r2SCAN predicts that LiRbF2 in C2/c has a density of 3.47 g/cm3, an energy relative to the most stable decomposition products of 7 meV per atom and an E_coh of 4.02 eV per atom.
DD-RSH-CAM with spin-orbit coupling gives Ba2NBr in R-3m a calculated band gap Eg of 2.53 eV.
r2SCAN predicts that EuPdSi in P213 has a net magnetic moment μ of 2.32 μ_B/atom.
HSE06+D3 gives Mg2TeSe in Cmmm a calculated band gap Eg of 3.44 eV.
PBE, unrelaxed predicts that Co4S5 in I-4 has an average altermagnetic spin-splitting energy at the PBE level of 0.083 eV, a largest altermagnetic splitting between spin-up and spin-down bands in PBE of 0.34 eV, a degree of spin polarisation of a current flowing in the optimum direction at the PBE level of 42 % and a max. site magmom (PBE) of 1.15 Bohr magnetons.
r2SCAN gives RhLa in P6_3/mmc a V/N of 29.9 A^3/atom.
r2SCAN gives AuLu2 in P-62m (no spin) a calculated band gap Eg of 0.00 eV.
HSE06 predicts that cesium hexafluorogermanate in P-3m1 has a calculated minimum direct energy gap of 8.54 eV, a density of 4.37 g/cm3 and an energy relative to the most stable decomposition products of 16 meV per atom. In experiments on Cs2GeF6 (I1_1, Fm-3m), the density is 4.1 g/cm³.
r2SCAN predicts that PdO2H2 in C2 has a density of 5.18 g/cm3, an energy relative to the most stable decomposition products of 52 meV per atom and an E_coh of 3.70 eV per atom.
r2SCAN+rVV10 gives NaH2P3O6F6 in P1 a calculated band gap Eg of 6.59 eV.
PBE predicts that ZrHoS2 in P6_3/mmc has a V/N of 19.4 A^3/atom.
r2SCAN gives Ru6ZrMgB in F-43m a V/N of 14.1 A^3/atom.